Computed values

1. cubic VRuSb (space group F4̄3m, No. 216), in the unit cell of VFeSb: LDA (remark: doubtful: the gap is so narrow that the bands may be crossed or inverted) calculated lowest direct band-gap energy E_dir 1.144 eV